Calculated properties

Q: What does r2SCAN give for V2Mo4N7 (space group P63mc)?
A: The crystal density is 7.94 g/cm^3, the ΔE vs. competing phases is 86 meV/atom, the cohesive energy is 5.76 eV per atom and the density of states at the Fermi level is 0.24 per eV per atom.

Q: What does rev-vdW-DF2 give for monoclinic (AsF$_5$)$_{15}$(COF$_4$) (space group #6)?
A: The crystal density is 3.01 g/cm^3 and the ΔE vs. competing phases is 21 meV/atom.

Task: estimate the r2SCAN result for Fe5Ir4Al (space group Cmmm).
Answer: crystal density 13.50 g/cm^3, ΔE vs. competing phases 16 meV/atom, cohesive energy 5.88 eV per atom and density of states at the Fermi level 0.46 per eV per atom

Q: What does r²SCAN+rVV10 give for orthorhombic Ca$_2$ZnAs$_2$ (space group #36)?
A: The crystal density is 4.19 g/cm^3, the ΔE vs. competing phases is -66 meV/atom and the cohesive energy is 3.61 eV per atom.

Task: estimate the optB86b-vdW result for rhombohedral ZnSnBrF$_3$ (space group #160).
Answer: crystal density 3.60 g/cm^3 and ΔE vs. competing phases 83 meV/atom

Task: estimate the r2SCAN result for Fe7Pd3 (space group P-1).
Answer: crystal density 9.09 g/cm^3, ΔE vs. competing phases 31 meV/atom, cohesive energy 4.55 eV per atom and density of states at the Fermi level 0.67 per eV per atom

In experiments on HfSiO4 (I41/a), the density is 7.76 g/cm³ (scheelite type).
Q: What does r2SCAN give for scheelite-type HfSiO$_4$?
A: The crystal density is 7.71 g/cm^3, the ΔE vs. competing phases is 71 meV/atom and the cohesive energy is 7.11 eV per atom.

Q: What does r2SCAN give for cubic Ca$_2$Pd$_6$B (space group #225)?
A: The crystal density is 8.46 g/cm^3, the ΔE vs. competing phases is -86 meV/atom, the cohesive energy is 4.58 eV per atom and the density of states at the Fermi level is 0.21 per eV per atom.

Q: What does r²SCAN+rVV10 give for orthorhombic FeNiGa$_6$ (space group #31)?
A: The crystal density is 7.19 g/cm^3, the ΔE vs. competing phases is 47 meV/atom, the cohesive energy is 3.65 eV per atom and the density of states at the Fermi level is 0.22 per eV per atom.

Task: estimate the r2SCAN result for tetragonal NbCu$_2$Hg$_2$ (space group #139).
Answer: crystal density 12.12 g/cm^3, ΔE vs. competing phases 172 meV/atom, cohesive energy 2.87 eV per atom and density of states at the Fermi level 0.56 per eV per atom

Task: estimate the r2SCAN result for tetragonal Sc$_2$GeS (space group #129).
Answer: crystal density 4.15 g/cm^3, ΔE vs. competing phases 73 meV/atom, cohesive energy 5.19 eV per atom and density of states at the Fermi level 0.28 per eV per atom

Q: What does r2SCAN give for trigonal Mn$_2$Fe$_3$Al$_4$ (space group #164)?
A: The crystal density is 5.44 g/cm^3, the ΔE vs. competing phases is 49 meV/atom, the cohesive energy is 4.10 eV per atom and the density of states at the Fermi level is 0.50 per eV per atom.

Q: What does r²SCAN+U give for tetragonal Ni(BF$_4$)F (space group #82)?
A: The crystal density is 3.45 g/cm^3 and the ΔE vs. competing phases is 12 meV/atom.

Task: estimate the optB86b-vdW result for rhombohedral Tl$_2$BaTe$_2$ (space group #166).
Answer: crystal density 6.93 g/cm^3 and ΔE vs. competing phases 19 meV/atom

Q: What does r²SCAN+rVV10 give for orthorhombic Na$_3$HI$_2$ (space group #71) (no spin)?
A: The crystal density is 3.29 g/cm^3 and the cohesive energy is 2.47 eV per atom.

Task: estimate the r2SCAN result for orthorhombic Mg$_4$In$_2$N (space group #65).
Answer: crystal density 4.45 g/cm^3, ΔE vs. competing phases 21 meV/atom, cohesive energy 2.74 eV per atom and density of states at the Fermi level 0.19 per eV per atom

Task: estimate the r2SCAN result for Hf2Ta2B2C3 (space group P-6m2).
Answer: crystal density 13.06 g/cm^3, ΔE vs. competing phases 8 meV/atom, cohesive energy 8.01 eV per atom and density of states at the Fermi level 0.13 per eV per atom

In experiments on Li2O (CaF2 type, Fm-3m), the density is 2.013 g/cm³. In experiments on Li2O (Fm-3m), the cohesive energy is 279 kcal/mol (298 K).
Task: estimate the r2SCAN result for Li2O (space group P-31m).
Answer: crystal density 1.80 g/cm^3, ΔE vs. competing phases 136 meV/atom and cohesive energy 3.84 eV per atom

Task: estimate the r2SCAN result for monoclinic FeAl$_4$ (space group #15).
Answer: crystal density 3.20 g/cm^3, ΔE vs. competing phases 104 meV/atom, cohesive energy 3.89 eV per atom and density of states at the Fermi level 0.33 per eV per atom

Q: What does r2SCAN give for Cu2PdMoTe4 (space group P-42m)?
A: The crystal density is 6.64 g/cm^3, the ΔE vs. competing phases is 2 meV/atom and the cohesive energy is 3.56 eV per atom.

Q: What does rev-vdW-DF2 give for tetragonal TaNb$_6$PdSe (space group #129)?
A: The crystal density is 9.52 g/cm^3, the ΔE vs. competing phases is 45 meV/atom and the density of states at the Fermi level is 0.85 per eV per atom.

Task: estimate the r2SCAN result for Co2IrPt (space group Cmcm).
Answer: crystal density 16.07 g/cm^3, ΔE vs. competing phases 39 meV/atom, cohesive energy 5.59 eV per atom and density of states at the Fermi level 0.46 per eV per atom

Task: estimate the r2SCAN result for rhombohedral TlScO$_3$ (space group #161).
Answer: crystal density 7.68 g/cm^3, ΔE vs. competing phases 47 meV/atom and cohesive energy 5.20 eV per atom

Q: What does r2SCAN give for monoclinic Hf$_3$SnO$_2$(AsO$_4$)$_4$ (space group #12)?
A: The crystal density is 5.73 g/cm^3, the ΔE vs. competing phases is 6 meV/atom and the cohesive energy is 5.50 eV per atom.